Simulation summary

(110)-oriented germanium in which every top surface atom carries one H atom, etch step (*Ge)(*GeH)2GeH + MeOH(g) → (*Ge)(*GeH)2Ge(OCH3) + H2(g) (MeOH replacing H), A_cell = 1.36 nm²
functional: r2SCAN+rVV10
Ge-O distance at the transition state (a bond that the reaction forms): 2.08 Å
H-H distance at the transition state (a bond that the reaction forms): 1.05 Å
scissile O–H bond length in the transition structure: 1.18 Å
scissile Ge–H bond length in the transition structure: 1.97 Å
lower bound for the imaginary wavenumber at the transition state: 1188 cm^-1

Si0.5Ge0.5(100)-(2×1) with one H per dimer atom, etch step (*Ge)2(*SiH)Ge(OH) + H2O(g) + H2O(g) → (*Ge)2Ge(OH)2 + *SiH2 + H2O(g) (H2O breaking the Ge-Si dimer bond, with a second H2O as the proton's relay), 1.22 nm² slab cell
functional: r2SCAN+rVV10
remark: one random arrangement of the alloy; the saddle covers only part of the step
r(Ge-O) at the TS, bond formed: 1.92 Å
r(O-H) at the TS, bond formed: 1.24 Å
r(Si-H) at the TS, bond formed: 2.07 Å
O-H interatomic distance at the saddle point, shorter of two bonds the reaction breaks: 1.06 Å
O-H distance at the transition state, a bond that the reaction breaks, longer of two: 1.17 Å
r(Ge-Si) at the TS, bond broken: 4.17 Å